PBEsol predicts that B substituting for C in RbCuC2 (P42/mmc) (1 in 16) (remark: doubtful) has a M<sub>tot</sub> per cell of 0.333 μ_B and a maximum site-projected spin moment of 0.063 μ_B.
r2SCAN+D3(BJ) gives Zr substituting for Bi (site 1 of 2) in Ca2Bi2O7 (Imma) (1 in 8) a M<sub>tot</sub> per cell of 1 μ_B and a maximum site-projected spin moment of 0.336 μ_B.